Calculated properties

With r²SCAN, we obtain for Sr4Ni3PdIn4 [No. 6] an energy of formation of -0.4 eV per atom. Calculations on Ag7Cu [No. 123] (under biaxial strain of +2% in the (110) plane) with HSE yield a calculated band gap of 0.0 eV. With r²SCAN, we obtain for Na2PdNiO4 [P2/m] (spins up-up-down) a net moment of 0.1 μB per atom. With r²SCAN, we obtain for U2CoPtGe [Pmc21] (remark: doubtful: it includes the strain energy of another functional's geometry) an energy of formation of -0.4 eV per atom. Calculations on HfSiC2 [R3m] (+0.75% uniaxial strain along [0001]) with GGA-PBEsol yield a median energy of the optical transitions of 3.980 eV, an energy relative to the unstrained cell of 0.742 meV/atom and a uniaxial stress, positive in tension of 2.497 GPa. Calculations on Cs2Ag2ZrSe4 [C2] with r²SCAN yield a volume of 33 Å³ per atom. Calculations on Sc2YAlN4 [Cm] with r2SCAN+rVV10 (remark: doubtful: it includes the strain energy of another functional's geometry) yield an energy relative to the P4mm order of -42.10 meV/atom. With r2SCAN0, we obtain for CsGeSb [P63mc] a calculated band gap of 1.1 eV. With r²SCAN, we obtain for Zr2Zn3Al3 [No. 47] (under biaxial strain of -1.5% in the (100) plane) a volume of 16 Å³ per atom. Calculations on Hg2SnGeSb3P [No. 1] with WC yield a calculated band gap of 0.0 eV. Calculations on a sheet of AgAs2BiSe6 with HSE06@PBE yield a calculated band gap of 1.6 eV. With r2SCAN-L, we obtain for GeSe2 [P41212] a volume of 28 Å³ per atom. Calculations on NbCo3Ge2 [P63/mmc] with AM05 yield an energy of formation of -0.4 eV per atom. Calculations on Hf2TiPd2Ni2P4 [No. 6] (P = 8 GPa) with HSE yield a density of states within about 0.4 eV of the Fermi level of 0.158 states/eV per atom. Calculations on Y4PtAl3 [No. 25] with GGA-PBEsol yield an energy of formation of -0.6 eV per atom. With rVV10, we obtain for cobalt distannide (CoSn2) [No. 140] (ε = -2.25% along [001], all other strain components zero) a calculated band gap of 0.0 eV.